Computed values

Crystal & Symmetry & System & Method & Remark & Result \\
\hline
Pb$_4$SSe$_2$Te & Cmmm & - & hybrid DFT (HSE06) & - & theoretical band gap 0.7 eV \\
GeBi$_2$SeTe$_3$ & R3m & (11$\bar{2}$0) in-plane biaxial strain of +1.2% & r²SCAN+rVV10 & without LO-TO splitting & highest zone-center phonon 182 cm⁻¹ \\
In3AlPAs3 & R3m & -1.5% uniaxial strain along [1-100] & DFT-PBEsol & - & volume 26 Å³ per atom \\
CsIrSe2 & R3m & - & DFT (LDA) & - & theoretical band gap 0.9 eV \\